crystal & space group & system & theory & remark & result \\
\hline
NiAs-type palladium monotelluride & - & W on the Pd site, 1 out of 16 & HSE06 & - & mean density of states in a window of roughly ±0.4 eV centred on EF 0.483 states/eV per atom \\
TiS2 (titanium(IV) sulfide) & I4/m & neutral S antisite on the Ti site, Ti-rich environment, 36 atoms per supercell & r2SCAN+D3(BJ)-ATM & - & E_f 8.10 eV \\
Hf2PdSi2 & C2/m & - & HSE06 & - & theoretical bandgap energy 0.00 eV \\
FeZrScSi2 & C2/m & - & PBEsol & - & formation enthalpy -0.89 eV/atom \\
Ca2PN3 & Cmce & - & LDA & - & theoretical bandgap energy 2.50 eV \\
Sn4S6SeTe & R3m & neutral Te antisite on the S site (site 1 of 2), 24 atoms per supercell, pure elements as reference & PBEsol & - & E_f 0.74 eV \\
CdNi4Yb & F-43m & - & r²SCAN & doubtful & spin polarization ratio near the Fermi energy -56.63 % \\
Ni3Ta4 & Cmmm & neutral Ni antisite on the Ta site (14-fold site), periodic cell with 28 atoms & GAM & - & mean density of states in a window of roughly ±0.4 eV centred on EF 0.939 states/eV per atom \\
AuPt2 & I4/mmm & - & vdW-DF-cx & doubtful: it includes the strain energy of another functional's geometry & formation enthalpy 0.06 eV/atom \\
Cu5Ni6Ta & P2/m & (001) slab, d_slab = 18.4 Å & r2SCAN+rVV10 & - & theoretical bandgap energy 0.00 eV \\
CdZn2STe2 & Imm2 & (100) surface, 12.6 Å film & r²SCAN & - & theoretical bandgap energy 1.79 eV \\
AgBaI3 & C2/m & (001) slab, d_slab = 10.2 Å & HSE06 & - & average distance from each atom to its closest neighbor 2.945 Å; slab thickness between the outermost nuclei 9.888 Å; shortest interatomic distance 2.780 Å \\
AuMgBa & - & (101)-oriented film, roughly 12 angstroms thick, using the ordered phase's crystallographic axes, outermost gold atoms replaced by silicon & PBEsol & - & E_vac − EF 3.48 eV \\
Sc2TeSe & P-6m2 & (11-20) slab, d_slab = 9.7 Å & HSE06 & - & E_vac − EF 3.21 eV \\
Au4Al & I4/m & (001) surface, 9.5 Å film & HSE06 & - & mean density of states in a window of roughly ±0.2 eV centred on EF 0.281 states/eV per atom \\
TiY5N6 & C2/m & O on the N site (site 1 of 2), 1 out of 18 & SevenNet-0 (machine-learned potential) & - & substitutional energy -3.01 eV \\
IrSr3O6 & P21/c & - & r²SCAN & not the ground state; doubtful: two programs disagree under PBEsol & largest on-site spin moment 1.391 μ_B \\
La2AsTe & P4/mmm & neutral interstitial Te, 32 atoms per supercell, pure elements as reference & PBEsol & - & E_f 1.09 eV \\
CdPb5S6 & C2/m & - & PET-OMat-S (machine-learned potential) & - & volume per atom 26.1 A^3/atom \\
Mo6NbTa5 & Immm & - & HSE06 & - & mean density of states in a window of roughly ±0.4 eV centred on EF 0.639 states/eV per atom \\
Al2Ga2Mn3 & - & (100)-oriented film, roughly 8 angstroms thick, using the ordered phase's crystallographic axes, outermost aluminum atoms replaced by thallium & HISS & - & mean density of states in a window of roughly ±0.2 eV centred on EF 0.305 states/eV per atom; spin polarization ratio near the Fermi energy -10.51 %; largest on-site spin moment 4.114 μ_B \\
P2Se3 & P21/c & - & r2SCAN+D3(BJ) & - & formation enthalpy -0.06 eV/atom \\
CaMg2LaAg4 & R-3m & neutral Ca vacancy, 32-atom cell, from the pure elements & PBEsol & - & E_f 1.29 eV \\
Sr4OCl6 (strontium oxychloride) & P63mc & - & HSE06 & - & theoretical largest gap near EF 6.104 eV; theoretical highest occupied to lowest unoccupied eigenvalue gap 6.104 eV \\